Calculated properties

With DFT (PBEsol), we obtain for LaAgZn2 [Fm-3m] a ΔH_f of -0.25 eV atom⁻¹.
Calculations on Co3Ni2Al5(101) [P4/mmm] (11.1 Å film) with DFT (PBEsol) yield a surface formation energy of 2.81 J m⁻².
With hybrid DFT (HSE06), we obtain for RbTl3Ta2S2Br10 [Pmm2] (remark: doubtful: it includes the strain energy of another functional's geometry) an energy of mixing ΔE_mix (reference states: Tl2TaSBr5 and Rb2TaSBr5, both in space group I4mm) of -0.052 meV atom⁻¹.
With hybrid DFT (HSE06), we obtain for a (010) surface slab of Li2TlCl3 (about 8 Å thick (on the ordered crystal's own axes), with Cs for the outermost Tl) a computed electronic band gap of 5.21 eV.
Calculations on V2W(10-10) [P63/mmc] (12.7 Å film) with DFT (r2SCAN) yield a surface formation energy of 3.16 J m⁻².
Calculations on a neutral W vacancy in LiFeW2O8 [C2/c] (48-atom cell) with DFT (r2SCAN) (remark: not the ground state) yield a mean outward NN displacement Δr around the defect of 0.239 angstrom and a largest displacement of a host atom of 0.386 angstrom.
With r2SCAN+SOC, we obtain for the point defect Pd(Au) in Au3Cu2Zn3 [P-62m] (1 in 9) a ΔE_sub of -0.56 eV.
With rev-vdW-DF2, we obtain for a (110) surface slab of FeSi (about 14 Å thick, with Ru for the outermost Fe) a N(E) within ~0.2 eV of E_F of 0.282 states/eV per atom.
Calculations on Mg3GeSi4N8 [C2] with DFT-LDA yield a computed widest DOS gap near the Fermi level E_F of 1.083 eV and a computed energy of the lowest unoccupied state relative to the highest occupied state of 0.019 eV.
With r2SCAN+rVV10, we obtain for the point defect Sn(In) (10-fold site) in RhIn5 [I4/mcm] (1 in 20) a ΔE_sub of 0.21 eV.
Calculations on the point defect Cu(i)^× in Cs2NaInH6 [Fm-3m] (40-atom cell) with DFT (PBEsol) yield a largest displacement of a host atom of 0.846 angstrom.
With r2SCAN+SOC, we obtain for the point defect Ag(Mg) in MgYRh [Pnma] (1 in 8) a N(E) within ~0.4 eV of E_F of 0.467 states/eV per atom.
With DFT (r2SCAN), we obtain for the point defect V(Pt)^× (next to 10 Ag and 2 Pt) in Pt2Ag3 [P2/m] (40-atom cell, Ag-rich) a formation energy E_f of 0.91 eV.
With DFT-LDA, we obtain for Zn substituting for Pd (14-fold site) in Pd5AuIn3 [P63/mcm] (1 in 20) a N(E) within ~0.4 eV of E_F of 0.360 states/eV per atom.
With DFT (PBEsol), we obtain for the point defect Ru(Rh)^× (site 1 of 2) in RuRh3Al4 [Pmmm] (32-atom cell, from the pure elements) a formation energy E_f of 0.78 eV.
With DFT-LDA, we obtain for SnAsSe3 [P63mc] a N(E) within ~0.2 eV of E_F of 0.516 states/eV per atom.
Calculations on Cu2O(100) [Cmcm] (3.7 Å film) with DFT (PBEsol) yield a surface formation energy of 0.61 J m⁻².
Calculations on In2Al3P4Sb(11-20) [R3m] (8.2 Å film) with hybrid DFT (HSE06) yield an ionization potential of 5.53 eV.
Calculations on the point defect Nb(Zr) (site 3 of 3) in HfZr5In6 [Immm] (1 in 15) with DFT (PBEsol) yield a N(E) within ~0.4 eV of E_F of 0.656 states/eV per atom.
Calculations on the (010) surface of La3Ni4Ga2 [C2/m] (8.4 Å film) with DFT (PBEsol) yield a surface formation energy of 1.31 J m⁻².
With DFT (PBEsol), we obtain for Nb2CuCS2(11-20) [P3m1] (6.6 Å film) a vacuum work function of 4.55 eV.
With DFT (PBEsol), we obtain for Re substituting for Li in Li2O [Fm-3m] (1 in 32) a ΔE_sub of 8.72 eV.
Calculations on a vanadium dopant on a W site (next to 2 S and 4 Se) in TaW3S5Se3 [Pm] (1 in 6) with HSE06+D3(BJ) yield a N(E) within ~0.4 eV of E_F of 0.167 states/eV per atom.
Calculations on Ta5Mo4 [P-3m1] with DFT (r2SCAN) yield a lattice parameter along the a axis of 4.564 angstrom and a lattice parameter c of 8.376 angstrom.
With HISS+SOC, we obtain for the (11-20) surface of InAlAsSb [P3m1] (6.5 Å film) a computed direct gap E_g,dir of 1.352 eV.
Calculations on the (100) surface of HfGaAl [P4/nmm] (9.6 Å film) with r2SCAN+SOC (remark: doubtful: it includes the strain energy of another functional's geometry) yield a surface formation energy of 1.78 J m⁻².
With hybrid DFT (HSE06), we obtain for the (10-11) surface of Mg4Au2In [R-3m] (11.9 Å film) a computed electronic band gap of 0.00 eV.
With vdW-DF3-opt2, we obtain for PdAuIn4 [P4/mmm] a computed electronic band gap of 0.00 eV.
With optPBE-vdW, we obtain for La2CuZnSi2(11-20) [P-6m2] (8.3 Å film) (remark: doubtful: it includes the strain energy of another functional's geometry) a surface formation energy of 1.31 J m⁻².
Calculations on the point defect Al(Cd) (next to 4 Te) in Cd3Hg2STe4 [P1] (1 in 9) with rev-vdW-DF2 (remark: doubtful: it includes the strain energy of another functional's geometry) yield a ΔE_sub of 0.17 eV.
With hybrid DFT (HSE06), we obtain for GaB4P4Sb [I-4] a computed widest DOS gap near the Fermi level E_F of 1.701 eV and a computed energy of the lowest unoccupied state relative to the highest occupied state of 1.701 eV.
With DFT (r2SCAN), we obtain for YRuSb2 [P4/nmm] a lattice parameter along the a axis of 4.383 angstrom, a lattice parameter c of 9.603 angstrom, a density of 7.805 g/cm³, a mean nearest-neighbor separation of 2.883 angstrom and a shortest interatomic distance of 2.614 angstrom.